DFT results

[r²SCAN+U] monoclinic K3CuNi2F9 (C2/m, #12): EFG tensor eigenvalue Vzz for Cu = 29.3 ×10²¹ V/m², ηQ(Cu) = 0.02, unsigned quadrupole coupling constant (QCC) of Cu = 156 MHz, maximum copper nuclear quadrupole resonance (NQR) frequency = 78.0 MHz, EFG tensor eigenvalue Vzz for Ni = 1.26 ×10²¹ V/m², ηQ(Ni) = 0.02
[r²SCAN] ErNiBC (P4/nmm): EFG tensor eigenvalue Vzz for Ni = 3.78 ×10²¹ V/m², ηQ(Ni) = 0.00, unsigned quadrupole coupling constant (QCC) of Ni = 14.8 MHz, maximum nickel nuclear quadrupole resonance (NQR) frequency = 7.41 MHz, EFG tensor eigenvalue Vzz for B = -1.62 ×10²¹ V/m², ηQ(B) = 0.00
[r²SCAN] trigonal Ag6AlF8 (P-3m1, #164): EFG tensor eigenvalue Vzz for Ag = 6.51 ×10²¹ V/m², ηQ(Ag) = 0.67, EFG tensor eigenvalue Vzz for Al = 0.03 ×10²¹ V/m²
[r²SCAN] K2Sc2SnO6 (C2/m): EFG tensor eigenvalue Vzz for K = -4.69 ×10²¹ V/m², ηQ(K) = 0.04, unsigned quadrupole coupling constant (QCC) of K = 6.84 MHz, maximum potassium nuclear quadrupole resonance (NQR) frequency = 3.42 MHz, EFG tensor eigenvalue Vzz for Sc = 3.55 ×10²¹ V/m², ηQ(Sc) = 0.12
[r²SCAN+rVV10] Cs2TlYCl6 (P21/c): EFG tensor eigenvalue Vzz for Cs = 2.72 ×10²¹ V/m², ηQ(Cs) = 0.97, unsigned quadrupole coupling constant (QCC) of Cs = 0.225 MHz, maximum cesium nuclear quadrupole resonance (NQR) frequency = 0.043 MHz, EFG tensor eigenvalue Vzz for Tl = 2.07 ×10²¹ V/m², ηQ(Tl) = 0.69
[r²SCAN] Sr2IrSn8 (P4/mmm): EFG tensor eigenvalue Vzz for Sr = 1.47 ×10²¹ V/m², ηQ(Sr) = 0.00, unsigned quadrupole coupling constant (QCC) of Sr = 10.8 MHz, maximum strontium nuclear quadrupole resonance (NQR) frequency = 1.80 MHz
[r²SCAN+rVV10] monoclinic Na2YSbSe4 (P2/m, #10): EFG tensor eigenvalue Vzz for Y = 1.00 ×10²¹ V/m², ηQ(Y) = 0.09, EFG tensor eigenvalue Vzz for Sb = 1.72 ×10²¹ V/m², ηQ(Sb) = 0.33, unsigned quadrupole coupling constant (QCC) of Sb = 22.6 MHz, maximum antimony nuclear quadrupole resonance (NQR) frequency = 6.63 MHz
[r²SCAN] triclinic Rb2HgAcF8 (P-1, #2): EFG tensor eigenvalue Vzz for Rb = -6.38 ×10²¹ V/m², ηQ(Rb) = 0.36, unsigned quadrupole coupling constant (QCC) of Rb = 20.6 MHz, maximum rubidium nuclear quadrupole resonance (NQR) frequency = 10.5 MHz, EFG tensor eigenvalue Vzz for Ac = 34.3 ×10²¹ V/m², ηQ(Ac) = 0.44
[r²SCAN+rVV10] monoclinic CsMnSe2 (C2/c, #15): EFG tensor eigenvalue Vzz for Cs = -2.49 ×10²¹ V/m², ηQ(Cs) = 0.75, unsigned quadrupole coupling constant (QCC) of Cs = 0.207 MHz, maximum cesium nuclear quadrupole resonance (NQR) frequency = 0.042 MHz, EFG tensor eigenvalue Vzz for Mn = 2.44 ×10²¹ V/m², ηQ(Mn) = 0.38
[r²SCAN+rVV10] RbK2Ag3Bi2 (R-3m): EFG tensor eigenvalue Vzz for Rb = -0.44 ×10²¹ V/m², ηQ(Rb) = 0.00, unsigned quadrupole coupling constant (QCC) of Rb = 1.43 MHz, maximum rubidium nuclear quadrupole resonance (NQR) frequency = 0.713 MHz, EFG tensor eigenvalue Vzz for K = 1.84 ×10²¹ V/m², ηQ(K) = 0.00
[r²SCAN] orthorhombic TiIr6Ga5 (Immm, #71): EFG tensor eigenvalue Vzz for Ti = -1.00 ×10²¹ V/m², ηQ(Ti) = 0.62, unsigned quadrupole coupling constant (QCC) of Ti = 5.95 MHz, maximum titanium nuclear quadrupole resonance (NQR) frequency = 1.22 MHz
[r²SCAN] orthorhombic Hf5NbRu6 (Immm, #71): EFG tensor eigenvalue Vzz for Nb = 0.36 ×10²¹ V/m², ηQ(Nb) = 0.46, unsigned quadrupole coupling constant (QCC) of Nb = 2.82 MHz, maximum niobium nuclear quadrupole resonance (NQR) frequency = 0.462 MHz
[r²SCAN+rVV10] Cs2CaEuSb2 (P-4m2): EFG tensor eigenvalue Vzz for Sb = -6.42 ×10²¹ V/m², ηQ(Sb) = 0.23, unsigned quadrupole coupling constant (QCC) of Sb = 84.3 MHz, maximum antimony nuclear quadrupole resonance (NQR) frequency = 25.0 MHz
[r²SCAN+rVV10] monoclinic Pb(SH)Br (C2/m, #12): EFG tensor eigenvalue Vzz for Pb = 25.5 ×10²¹ V/m², ηQ(Pb) = 0.07, EFG tensor eigenvalue Vzz for H = 2.12 ×10²¹ V/m², ηQ(H) = 0.02, unsigned quadrupole coupling constant (QCC) of H = 0.147 MHz, maximum hydrogen nuclear quadrupole resonance (NQR) frequency = 0.111 MHz
[r²SCAN] orthorhombic ZrTiSi4 (Amm2, #38): EFG tensor eigenvalue Vzz for Zr = 1.21 ×10²¹ V/m², ηQ(Zr) = 0.62, unsigned quadrupole coupling constant (QCC) of Zr = 5.16 MHz, maximum zirconium nuclear quadrupole resonance (NQR) frequency = 1.45 MHz, EFG tensor eigenvalue Vzz for Ti = -0.93 ×10²¹ V/m², ηQ(Ti) = 0.45
[r²SCAN] YPtCu4 (F-43m): EFG tensor eigenvalue Vzz for Y = 0.00 ×10²¹ V/m², EFG tensor eigenvalue Vzz for Pt = 0.00 ×10²¹ V/m², EFG tensor eigenvalue Vzz for Cu = -2.39 ×10²¹ V/m², ηQ(Cu) = 0.00, unsigned quadrupole coupling constant (QCC) of Cu = 12.7 MHz, maximum copper nuclear quadrupole resonance (NQR) frequency = 6.35 MHz